According to r2SCAN on HSE06 geometries, La at the Hf position complexed with a Cu interstitial defect (La_Hf–Cu_i) in baddeleyite-type HfO2 (charge -1, spin 1/2, about C1 symmetry, nucleus: Hf with 7 O at 2.03 to 2.29 Å, 4.31 Å from the atom with the most spin) (remark: hardly checked against measurements for such a metal; this charge is never the stable one; the orbital term is left out, and may be large; the isotropic part lacks core polarization) has an A_iso(¹⁷⁷Hf) of 46.8 MHz and an axial part (A∥ − A_iso)/2 of the ¹⁷⁷Hf hyperfine tensor of 1.32 MHz.